DFT results

P42/nmc-phase HfO$_2$ with 3.12% O-site vacancies left uncompensated, coherent with the polar phase's (001) plane at 0% biaxial strain, in its own energetically preferred orientation, Hf$_{32}$O$_{62}$ simulation cell by DFT (LDA) (remark: not checked against measurements) -> mean high-frequency relative permittivity 5.61
tetragonal P42/nmc Hf$_{0.5}$Zr$_{0.5}$O$_2$ with Sr substituting 6.25% of the cation sites and charge-compensating vacancies on 3.12% of the O sites, polar-phase (001) in-plane lattice, ε$_∥$ = 0%, this phase in its lowest-energy epitaxial orientation, single quasirandom Hf$_{15}$Zr$_{15}$Sr$_2$O$_{62}$ supercell by DFT (LDA) (remark: not checked against measurements; the tetragonal cell is distorted, and is tetragonal only on average) -> mean high-frequency relative permittivity 5.21
polar Pca2₁ phase of HfO$_2$ with 6.25 cat.% Al and compensating vacancies on 1.56% of O sites, the Al filling adjacent cation planes perpendicular to b in turn, Hf$_{30}$Al$_2$O$_{63}$ supercell, zero stress by DFT-r2SCAN (remark: not checked against measurements) -> mean high-frequency relative permittivity 4.58
polar orthorhombic (space group No. 29) HfO$_2$ co-substituted with Al (6.25% of cation sites) and Sc (6.25% of cation sites) plus compensating O-site vacancies (3.12% of O sites), fully relaxed Hf$_{28}$Al$_2$Sc$_2$O$_{62}$ supercell, one special quasi-random structure by DFT-HSE06 (remark: not checked against measurements; the polar phase is strongly distorted; the cell is held, and may deform if free) -> mean high-frequency relative permittivity 4.28